crystal, space group, system, method, result
Rb2LiIrI6, "P-3m1, trigonal", at 1 GPa, LDA, calculated smallest direct gap 1.330 eV
AlNbO4, P2/c, -, PBEsol, bulk modulus 211 GPa